First-principles data

## Pb2BaF6 (#12)
DFT-HSE06 results
calculated energy gap: 5.14 eV

## Cu2TlCs2Cl7 (#139)
DFT-HSE06 results
calculated energy gap: 0.42 eV

## CdRb2Br2Cl2 (#139)
DFT-HSE06 results
calculated energy gap: 4.11 eV

## Cs6H3Br2Cl (C2/m)
DFT-HSE06 results
calculated energy gap: 4.09 eV

## ScMnLa2Se6 (#14)
DFT-HSE06 results
calculated energy gap: 0.17 eV

## Cr2S2BrCl (#25)
DFT-HSE06 results
calculated energy gap: 1.81 eV

## Ag2Rb4SbP (#38)
DFT-HSE06 results
calculated energy gap: 1.83 eV

## CsPbYI6 (P312)
r²SCAN+rVV10 results
calculated energy gap: 3.50 eV

## Sr2IrAuC (P4/mmm)
DFT-HSE06 results
calculated energy gap: 0.00 eV

## GaAgK2F6 (#225)
DFT-HSE06 results
calculated energy gap: 4.27 eV

## V4Ti2C3S3 (#15)
DFT-HSE06 results
calculated energy gap: 0.41 eV

## Ca2MgAu6 (P-3m1)
DFT-HSE06 results
calculated energy gap: 0.00 eV

## Ga8BiAs7 (F-43m)
GW (G0W0@HSE06) results
calculated energy gap: 0.74 eV

## TmI3 (thulium(III) iodide) (#12)
DFT-HSE06 results
remark: 4f levels left out
calculated energy gap: 3.64 eV

## AmSb3O9 (#63)
DFT-HSE06 results
calculated energy gap: 3.00 eV

## PaKCsBr6 (#163)
DFT-HSE06 results
calculated energy gap: 3.41 eV

## Ga5Rh3Y2 (#72)
DFT-r2SCAN results
calculated energy gap: 0.00 eV

## PaCd2TlO6 (#146)
DFT-HSE06 results
calculated energy gap: 2.96 eV

## C16H16BFeP (#2)
r²SCAN+rVV10 results
calculated energy gap: 3.00 eV

## Sn4Ag4Ce3 (#71)
DFT-HSE06 results
calculated energy gap: 0.00 eV

## UNaK2Se4 (#10)
r²SCAN+rVV10 results
calculated energy gap: 0.95 eV

## Nb3SI6Br (#156)
DFT-HSE06 results
calculated energy gap: 1.22 eV

## C30H12F6N2O2S4 (#2)
DFT-HSE06 results
calculated energy gap: 1.74 eV

## Co6Ge2Si (#38)
DFT-r2SCAN results
calculated energy gap: 0.00 eV